First-principles data

* Ge₂As₂Te₅ (P-3m1), under uniaxial strain of +0.5% in the [11-20] direction: rev-vdW-DF2 strain averaged over the two transverse directions -0.161 %
* WMoSe4 (P-3m1), -1% uniaxial strain along [11-20]: PBE+D3(BJ) strain averaged over the two transverse directions 0.177 %
* Sc2InAlN4 (P4/mmm), -1% uniaxial strain along [001]: DFT (PBEsol) strain averaged over the two transverse directions 0.256 %
* ReWMo₂O₁₂ (I4mm), under uniaxial strain of +2.4% in the [001] direction: DFT (PBEsol) strain averaged over the two transverse directions -0.464 %
* ordered Ba₀.₅Sr₀.₅ZrO₃ (P4/mmm), under uniaxial strain of +0.8% in the [001] direction: r2SCAN meta-GGA strain averaged over the two transverse directions -0.156 %
* Tl2As2SnS6 (P-3), +1.5% uniaxial strain along [0001]: DFT (PBE) strain averaged over the two transverse directions -0.142 %
* Pt₃IrAl₄ (R3), under uniaxial strain of +2% in the [0001] direction: DFT (PBEsol) strain averaged over the two transverse directions -0.673 %
* Hf3Zr3Al6C10 (P-3m1), -2% uniaxial strain along [0001]: DFT (PBEsol) strain averaged over the two transverse directions 0.380 %
* GdCo₃B₂ (P6/mmm), under uniaxial strain of -3% in the [0001] direction: DFT (PBEsol) strain averaged over the two transverse directions 1.006 %
* Cu₆Hg₃As₄S₁₂ (R3), under uniaxial strain of -2% in the [0001] direction: DFT (PBEsol) strain averaged over the two transverse directions 0.571 %
* ordered Ba₀.₅Sr₀.₅TiO₃ (P4/mmm), under uniaxial strain of -1% in the [001] direction: DFT (PBEsol) strain averaged over the two transverse directions 0.254 %
* MgSnAs₂ (R3m), under uniaxial strain of -3% in the [0001] direction: DFT (PBEsol) strain averaged over the two transverse directions 0.669 %
* In₅GaN₆ (P3m1), under uniaxial strain of -3% in the [11-20] direction: r2SCAN meta-GGA strain averaged over the two transverse directions 0.886 %
* ordered Hf₀.₂Zr₀.₄Ti₀.₄N (R-3m), under uniaxial strain of +2% in the [0001] direction: DFT (PBEsol) strain averaged over the two transverse directions -0.566 %
* 4H-silicon carbide (P6₃mc), under uniaxial strain of -0.8% in the [0001] direction: DFT (PBEsol) strain averaged over the two transverse directions 0.078 %
* PbCdSSe (P6₃mc), under uniaxial strain of -2.25% in the [0001] direction: DFT (PBE) strain averaged over the two transverse directions 0.523 %